Computed values

Task: estimate the scalar-relativistic r²SCAN result for an isolated pair of neutral Li and Cs atoms (lowest electronic state found).
Answer: relative energy E_rel of the second-lowest vs. the lowest electronic configuration found at 0.45 Å 0.39 eV, relative energy E_rel of the second-lowest vs. the lowest electronic configuration found at 0.5 Å 0.09 eV, relative energy E_rel of the second-lowest vs. the lowest electronic configuration found at 0.6 Å 0.07 eV, relative energy E_rel of the second-lowest vs. the lowest electronic configuration found at 0.7 Å 0.51 eV, relative energy E_rel of the second-lowest vs. the lowest electronic configuration found at 0.8 Å 0.53 eV and relative energy E_rel of the second-lowest vs. the lowest electronic configuration found at 0.9 Å 0.42 eV

Task: estimate the r2SCAN result for C at the Σ7 (321)[-111] symmetric tilt grain boundary in fcc Ir (1.21 solute atoms per nm²) (remark: this method missed its lab check).
Answer: lowest segregation energy E_seg,min with respect to the most stable solute site in bulk Ir (negative if bound) -1.45 eV

Q: What does RPBE give for the clean TiN(100) surface with an adsorbed Ti_4 cluster (unreacted with the surface) (remark: the same calculation in r2SCAN+rVV10 missed its lab check; the program warned about an electronic state)?
A: The energy of the heaped or upright form less the flat-lying form is 2.02 eV.

Task: estimate the ωB97X-D3(BJ) result for gaseous MoO(OSiCl(OSiH3)2)Cl3.
Answer: net dipole moment 2.42 D

Task: estimate the PBEsol result for w-ZnO with 8.33% Se on the anion sublattice (no applied stress or strain, modeled with a Zn48O44Se4 cell) (remark: the same calculation in r2SCAN+rVV10 missed its lab check).
Answer: ε∞ (E ⊥ c) 5.60 and εzz^∞ (z ∥ c) 5.84

Q: What does ωB97M-V/SMD//B3LYP-D4 give for OH⁻ attack in aqueous solution that breaks the Si–Si bond of SiHF-Si on a (100)-type edge of a ten-atom silicon cage passivated with hydrogen (microsolvated by 3 extra waters, 1 mol/L etchant, associative route) (remark: this method missed its lab check)?
A: The electronic energy change on forming the reactant complex from the isolated reactants is -30.8 kJ/mol, the electronic energy of TS1 (Si–O bond formation and 2 H transfers) relative to the separated reactants is -26.2 kJ/mol, the relative electronic energy of the first intermediate (adduct, separated reactants = 0) is -103.0 kJ/mol, the electronic energy of the post-cleavage intermediate Int2 (new ligand on the central atom) relative to the separated-reactant asymptote is -91.5 kJ/mol, the electronic energy of the third transition state (hydrogen transfer) with respect to the separated reactants is -68.1 kJ/mol and the electronic energy of the post-reaction complex with respect to the separated reactants is -155.6 kJ/mol.

Task: estimate the r²SCAN+rVV10 result for the reaction aniline → NHPh* + H* (by N-H scission, opening one of the surface's Si-O bonds) on Si-H-terminated α-cristobalite SiO2(101) (4.9 groups/nm²) (1.63 nm² surface unit cell) (remark: this method missed its lab check on barriers).
Answer: reaction barrier from the adsorbed state 1.93 eV and TS energy relative to separated reactants 1.47 eV

Q: What does B2GP-PLYP-D3(BJ)//ωB97X-D3(BJ) give for the gas-phase ion-pair formation e⁻ + C7F8 → C7F7⁺ (SMILES F[C](F)c1c(F)c(F)c(F)c(F)c1F) + F⁻ + e⁻ (parent molecule: octafluorotoluene) (remark: not checked against measurements)?
A: The thermodynamic energy threshold E_thr at 0 K is 9.09 eV.

Q: What does transition-state theory on r²SCAN+rVV10 give for tetrakis(tert-butoxo)hafnium adsorbed on a full inhibitor layer of bis(dimethylamino)dimethylsilane (bound by SiMe2(NMe2)2 + H* → SiC4H12N* + C2H7N; 1.7 per nm²), less one molecule per cell, on amorphous HfO2 with 6.7 OH/nm² (1.19 nm² surface unit cell) (remark: not checked against measurements; crowded by its periodic images; one patch of a glass that a learned potential made; with estimated vibrations)?
A: The molecular desorption activation energy from the local Arrhenius slope at 250 °C is 1.32 eV, the log10 of the prefactor of molecular desorption in s⁻¹ at 250 °C is 20.8, the log10 of the molecular desorption rate constant in s⁻¹ at 150 °C is 5.1, the log10 of the molecular desorption rate constant in s⁻¹ at 250 °C is 8.2 and the log10 of the molecular desorption rate constant in s⁻¹ at 350 °C is 10.2.

Q: What does RPBE ΔSCF on r²SCAN+rVV10 geometries give for a Si atom (bonded to 2 H, and to 3 Mo of the surface) of intact adsorbed Si2H6 on Mo(110) surface with a 1/2 ML (2×1) oxygen overlayer in threefold sites (surface coverage 0.89 nm⁻²) (remark: its lab check passed, but had no case like this; partly dissociated, with a bond stretched by over 18%)?
A: The Si 2p3/2 BE (vs. EF, one-point calibration to experiment) is 99.47 eV.

Task: estimate the LAK on r²SCAN geometries result for SnO2 (tetragonal, P42/mnm) with 3.12% H occupancy of the O site (1.7×10²¹ cm⁻³) (regularly spaced neutral dopants, constrained to the pristine r2SCAN cell, no SO coupling) (remark: not checked against measurements; the Fermi level is uncertain).
Answer: Fermi level position with respect to the conduction band edge (EF − Ec) 1.029 eV

Task: estimate the ωB97X-D3(BJ) result for gaseous Al(iBu)2 (name: diisobutylaluminium).
Answer: zero-point vibrational energy (ZPVE) 6.624 eV

Task: estimate the r²SCAN+rVV10 result for wurtzite GaN with Be on 4.17% of the cation sites and Sn on 4.17% of the cation sites (stress-free, one quasi-random Ga44Be2Sn2N48 cell, single domain) (remark: not checked against measurements).
Answer: piezoelectric coefficient e33 0.80 C/m², piezoelectric coefficient e31 -0.44 C/m², piezoelectric coefficient e15 -0.30 C/m² and piezoelectric stress constant e31,f of a clamped thin film -0.63 C/m²

Q: What does r²SCAN+rVV10 give for HfCl4 adsorbed on a full inhibitor layer of isopropanol (bound by iPrOH → C3H7O* + ½ H2; 3.8 per nm²), less one molecule per cell, on pristine Ru(0001) (1.57 nm² surface unit cell) (remark: not checked against measurements; the inhibitors move aside, over an unknown barrier)?
A: The non-dissociative adsorption energy (negative if bound) is -3.42 eV.

Q: What does r2SCAN give for vacancy-compensated Mg-doped Pca2₁ ZrO2, Mg on 3.12% of cation sites and vacancies on 1.56% of O sites ((001) film, +3% biaxial strain, one Zr31MgO63 SQS, lowest-barrier unconstrained switching path found, 32 f.u.) (remark: not checked against measurements; the path passes a structure below both polar states; its saddle is one of uniform reversal)?
A: The polarization switching barrier is 8.3 meV per formula unit.

Task: estimate the r²SCAN molecular dynamics result for one impact of a neutral 42 eV Ar atom on graphite (0001) substrate (incident at 90° to the surface plane, undeflected path 0.08 Å from one C and 1.36 Å from a second, both in the topmost layer, target temperature 0 K, depth increasing inward from the highest host atom) (remark: one trajectory, not a mean).
Answer: kinetic energy carried by the projectile 0.9 fs into the trajectory 42.03 eV, kinetic energy carried by the projectile 5.5 fs into the trajectory 41.78 eV, kinetic energy carried by the projectile 10.1 fs into the trajectory 39.63 eV, kinetic energy carried by the projectile 15 fs into the trajectory 30.11 eV, kinetic energy carried by the projectile 19.8 fs into the trajectory 14.13 eV and kinetic energy carried by the projectile 22.3 fs into the trajectory 7.34 eV

Task: estimate the DD-PBE0 result for Cl on O's site in amorphous In-Zn oxide (In:Zn = 1:2) (at an O site originally bonded to Zn at 1.92 Å, Zn at 1.99 Å, Zn at 2.08 Å, In at 2.10 Å) (remark: a learned potential made the glass; not checked against measurements; one site in one model).
Answer: incorporation energy of ½Cl2 into the O vacancy (initial charge 0, final charge +1, Fermi energy at the CBM, negative if exothermic) -1.10 eV and incorporation energy of ½Cl2 into the O vacancy (initial charge +2, final charge +1, Fermi energy at the CBM, negative if exothermic) -1.38 eV

Q: What does DD-r²SCAN give for Os_Al in sapphire (Al2O3) (net magnetization 1 μB (q = 0), 0 μB (q = -1))?
A: The (0/-1) thermodynamic transition level above the valence band edge is 6.01 eV and the (0/-1) thermodynamic transition level below the conduction band edge is 4.14 eV.

Task: estimate the binary-encounter-Bethe (BEB) theory on Hartree-Fock orbitals with an ωB97M-V threshold result for gaseous TeBr(NH2) (name: amidobromotellurium) (remark: not checked against measurements).
Answer: rate coefficient for ionization by electron impact (Maxwell–Boltzmann distribution, k_BT_e = 2 eV) 6.5e-16 m³/s, rate coefficient for ionization by electron impact (Maxwell–Boltzmann distribution, k_BT_e = 3 eV) 4.2e-15 m³/s, rate coefficient for ionization by electron impact (Maxwell–Boltzmann distribution, k_BT_e = 5 eV) 2.3e-14 m³/s and rate coefficient for ionization by electron impact (Maxwell–Boltzmann distribution, k_BT_e = 10 eV) 9.8e-14 m³/s

Task: estimate the LAK ΔSCF on r²SCAN geometries result for an O atom (neighbours Ga at 1.83 Å (which has 4 O), Ga at 1.92 Å (5 O), Ga at 1.99 Å (3 O); 3.23 Å from the defect) at an O vacancy (charge 0; the missing O was bonded to 3 Ga; nearest metals Ga at 1.6 Å, Ga at 1.6 Å, Ga at 3.0 Å, Ga at 3.1 Å and Ga at 3.8 Å) in Ga2O3 (amorphous) (remark: not checked against measurements; a learned potential made the glass).
Answer: ΔBE(O 1s) relative to the O mean in the defect-free film 0.34 eV

Q: What does HSE06-D3(BJ)//r²SCAN+rVV10 give for the reaction SiCl2* → SiCl* + Cl* (decomposition of an adsorbed fragment; the group's Cl moves to a surface Ge atom that is bonded to its site) bridging neighbouring atoms of two dimers in one row (Ge and Ge) on otherwise unpassivated Si(001)-(2×1) with Ge in the topmost layer (surface cell area 2.36 nm²) (remark: not checked against measurements; the reference surface relaxed to a lower form)?
A: The energy change of the reaction is 0.06 eV.

Task: estimate the B3LYP-D4/C-PCM result for the second intermediate in the aqueous cleavage of the Sn-O bond of Sn(OH)3-OSn(OH)3 (a cluster model of SnO2) by oxalic acid (3 further explicit waters, etchant at 1 mol/L, a path on which the metal first binds the new group; at this point: with the bond whole and a new group other than water on the metal).
Answer: Sn–O(leaving group) distance 2.092 Å

Q: What does RPBE on r²SCAN+rVV10 geometries give for a ferroelectric o-phase (Pca21) ZrO2 (001) layer between two grounded Ti (0001) contacts (monodomain layer 8 cation planes thick, abrupt junctions, hcp Ti strained to be commensurate with it, P taken as the difference from cubic fluorite) (remark: not checked against measurements; the film became distorted at an interface)?
A: The through-thickness electric field in the film (positive along P, negative against it) is -0.3 MV/cm.

Task: estimate the rev-vdW-DF2//r²SCAN+rVV10 result for the reaction Si2H6(g) → Si2H5* + H* (dissociative adsorption; Si2H5 goes to the Ge atom and H to the Si atom) at the two atoms of one dimer (bare Si and bare Ge) on bare Si0.75Ge0.25(001)-2×1 surface, epitaxially strained to silicon (−1.0%) (surface cell area 2.36 nm²) (remark: not checked against measurements; one random arrangement of the alloy).
Answer: E_ads before reaction (negative = bound) -0.59 eV and E(product) − E(separated reactants) -1.85 eV

Q: What does PBE0-D3(BJ)//ωB97X-D3(BJ) give for gaseous RhF2 (name: rhodium difluoride) (remark: the doublet is spin-contaminated, so the true gap may differ much)?
A: The electronic energy of the doublet relative to the quartet is 0.40 eV.

Q: What does r²SCAN+rVV10 with HSE06 band edges give for interstitial Ni in In3AlAs4 (P-43m) (an ordered alloy) (remark: a lower state may be missing)?
A: The most positive stable charge is 1 e and the lowest stable defect charge state is 0.00 e.

Task: estimate the PBEsol on rescaled r²SCAN geometries result for the Al_Cu-C_i pair in Cu (Fm-3m) (supercell size: 108 sites) (remark: not checked against measurements; may not be converged with the k-mesh).
Answer: Eb of the most stable configuration found (Eb > 0 for attraction) 0.007 eV

Task: estimate the r²SCAN molecular dynamics result for one impact of a neutral 15 eV Ar atom on Si(100)-(2×1), with one Br on each dimer atom (incident along the normal, on a line that passes 0.93 Å from Br 2.1 Å above the top and 0.70 Å from Si at the top, slab at 0 K) (remark: not checked against measurements; one trajectory, not a mean).
Answer: exit energy of the reflected Ar 3.70 eV, scattered Ar energy normalized to its incident energy 24.7 %, θf (scattered Ar, from normal) 20 deg and deflection angle of the reflected Ar from its incoming direction 160 deg

Q: What does ωB97M-V//ωB97X-D3(BJ) give for gaseous SiCl2Br2 (name: dibromodichlorosilane)?
A: The first vertical ionization energy is 10.94 eV and the adiabatic ionization potential is 10.45 eV.

Task: estimate the HSE06 result for Zr_i in monoclinic ZrO2 (charge -1, spin 1/2, about C1 symmetry, nucleus: Zr with 7 O at 2.10 to 2.36 Å and 1 Zr at 2.63 Å, 5.11 Å from the atom with the most spin).
Answer: N↑ − N↓ in the atom's Voronoi cell 0.157 electrons, PAW-sphere s spin population of the atom 0.012 electrons and d-projected spin magnetization within the atom's PAW sphere 0.122 electrons

Q: What does HSE06 give for Zn_Si in 4H-SiC (4H polytype, charge 0, spin 1, on the hexagonal site of Si, about Cs symmetry, nucleus: Si with 4 C at 1.87 to 1.90 Å, 1.87 Å from the atom with the most spin) (remark: the isotropic part lacks core polarization)?
A: The isotropic hyperfine constant a(²⁹Si) is 11.0 MHz and the anisotropic part b of the silicon-29 hyperfine interaction (where A∥ = a + 2b) is -0.79 MHz.

Q: What does scalar-relativistic ωB97M-V give for the nickel–platinum neutral-atom pair in isolation (lowest electronic state found, relative to the separated-atom limit) (remark: not checked against measurements; lacks spin-orbit coupling, which matters here)?
A: The E_int at R = 1.6 Å is 6.562 eV, the E_int at R = 1.8 Å is 0.415 eV and the E_int at R = 2 Å is -1.694 eV.